HfSnSSe3 (P3m1), Br dopant on a Se site (site 2 of 3), 16.7% Br
functional: DFT (LDA)
remark: doubtful
total magnetic moment per cell: 0.000 μB
largest local spin magnetic moment μ_spin: 0.000 μB

β-gallium monosulfide (P6_3/mmc), two-dimensional crystal, 4 layers
functional: DFT (LDA)
electron affinity (EA): 4.3 eV

IrNiSi2 (Pmc21), (010) surface, 17.9 Å film
functional: DFT-PBE
workfunction: 4.7 eV

intermetallic WAlBi (I4mm), (100) surface plane, 7.0 Å film
functional: WC
computed VBM–CBM gap: 0.0 eV

zircon-type ScAsO4 (I41/amd)
functional: DFT (LDA)
computed VBM–CBM gap: 3.2 eV

SnSi5C6 (Cm), B substituting for C (site 4 of 6), 1 in 12
functional: DFT-PBE
lattice parameter along the a axis: 16.63 angstrom
b lattice parameter: 3.179 angstrom
unit-cell edge length c: 5.267 angstrom
average distance from the dopant site to its 4 nearest neighbors: 2.002 angstrom
volume change per atom: 1.635 %

ordered Cd0.5Hg0.5S0.5Se0.5 (R3m)
functional: PET-OMat-S (machine-learned potential)
ΔEf: -0.4 eV atom⁻¹

MoNbS4 (P-6m2), under -1.2% of biaxial strain in the (0001) plane
functional: DFT-PBEsol
DOS within ~0.4 eV of EF: 0.363 states/eV per atom

bismuth antimonide (R3m), (11-20) surface plane, 6.6 Å film
functional: DFT (LDA)
electron affinity (EA): 4.6 eV

ordered HfS0.5Se0.5Te (Cm), two-dimensional crystal, 2 layers
functional: PBE+D3(BJ)
remark: doubtful
workfunction: 4.8 eV

α-germanium
functional: DFT-PBEsol
bulk modulus B0: 68 GPa
experiment: bulk modulus = 75 GPa (diamond, 300 K)

cobalt palladium silicide CoPdSi2 (P2_1), (100) surface plane, 9.3 Å film
functional: DFT-PBE
surface energy: 0.8 J m-2

MgTe (F-43m), (110) surface, 6.9 Å film
functional: DFT-PBE
ionization energy: 5.7 eV

Al2Si2O7, thin film exposing the (001) face, about 9 Å thick (on the ordered crystal's own axes), with Ga for the outermost Al
functional: DFT-PBEsol
ionization energy: 6.8 eV

tantalum tungsten carbide TaWC2 (P-6m2), neutral Ta antisite on the W site, 32-atom cell
functional: DFT-PBE
remark: doubtful
DOS within ~0.4 eV of EF: 0.397 states/eV per atom

Ta2AsP (Imm2), (010) surface, 6.8 Å film
functional: DFT-PBEsol
remark: doubtful: it includes the strain energy of another functional's geometry
surface energy: 2.7 J m-2

lithium titanium oxide LiTiO2 (I4_1/amd), (001) surface plane, 4.2 Å film
functional: DFT-r2SCAN
DOS within ~0.2 eV of EF: 0.317 states/eV per atom

W4Mo3 (I4/mmm), neutral W vacancy (next to 4 Mo and 4 W), 35-atom cell, W-rich
functional: DFT-PBEsol
remark: doubtful
ΔEf: 3.3 eV

Sn3S2Se4 (P-3m1), P dopant on a S site, 12.5% P
functional: HSEsol
computed occupied-unoccupied gap: 0.131 eV
total magnetic moment per cell: 1 μB
largest local spin magnetic moment μ_spin: 0.244 μB

SrCaTi2O6 (Fm-3m)
functional: rigid-ion Morse (force field)
G_VRH: 100.5 GPa
modulus of elasticity (Hill average): 252.7 GPa
Poisson's ratio (Voigt–Reuss–Hill average): 0.257
longitudinal wave velocity of the polycrystalline aggregate: 8.245 km s⁻¹
transverse sound velocity vt of the polycrystalline aggregate: 4.718 km s⁻¹
θD^el: 686.5 K

MgZn4O5 (R3m)
functional: MACE-MPA-0+D3(BJ) (machine-learned potential)
bulk modulus B0: 136 GPa

ordered Ge0.625Si0.375 (P3m1), neutral vacant Ge site (site 4 of 5), 32-atom cell, Ge-rich
functional: DFT-PBEsol
remark: doubtful
ΔEf: 2.3 eV

intermetallic LaPt5 (P6/mmm), Ba dopant on a La site, 25% Ba
functional: vdW-DF-cx
DOS within ~0.4 eV of EF: 0.671 states/eV per atom

ordered Si0.5Ge1.5N2O (P1)
functional: SCAN
CBM effective mass: 0.37 m_e